Simulation summary

## BaAgBi [P63/mmc]
PBEsol results
compression modulus: 40 GPa

## Cd2ZnSe2Te [Imm2, #44]
SevenNet-0 (machine-learned potential) results
compression modulus: 43 GPa

## Li2Ag4SnGe [P4/mmm], 1 + 1 superlattice
PET-OMat-S (machine-learned potential) results
compression modulus: 63 GPa

## PtPdGeSi [Pm, #6]
MACE-MPA-0 (machine-learned potential) results
compression modulus: 149 GPa

## WMoSe2S2 [P-6m2], 2 + 2 superlattice
PET-OMAD-S+D3(BJ) (machine-learned potential) results
compression modulus: 79 GPa

## Zr3CN [R3m, #160]
PET-OMat-S (machine-learned potential) results
compression modulus: 162 GPa

## CaZrIr4 [Pmma], 2 + 2 superlattice
PET-OMAD-S (machine-learned potential) results
compression modulus: 204 GPa

## HfZrCN [P3m1, #156], 1/1 superlattice
PET-MAD-S 1.6 (machine-learned potential) results
compression modulus: 222 GPa

## AlInGa2Sb4 [Pc, #7], 2/2 superlattice
PET-OMat-S (machine-learned potential) results
compression modulus: 42 GPa

## Pb2Sn2TeSSe2 [P4/mmm, #123], 1/1 superlattice
rev-vdW-DF2 results
compression modulus: 46 GPa

## NiPd [P-3m1], 2 + 2 superlattice
PET-OMat-S (machine-learned potential) results
compression modulus: 176 GPa

## InGaSeS [P2_1, #4], 2/2 superlattice
PET-OMAD-S (machine-learned potential) results
compression modulus: 30 GPa